Crystal; Space group; Method; Result
PdPtCuAl; Pmmm; r2SCAN; "elastic constant (C44) 104 GPa; elastic constant (C55) 108 GPa; elastic constant (C66) 109 GPa"
monoclinic PdVSe4; Cm; r2SCAN+rVV10; "elastic constant (C11) 37.2 GPa; elastic constant (C12) 15.8 GPa; elastic constant (C13) 18.1 GPa; elastic constant (C22) 111 GPa; elastic constant (C23) 38.6 GPa; elastic constant (C33) 101 GPa"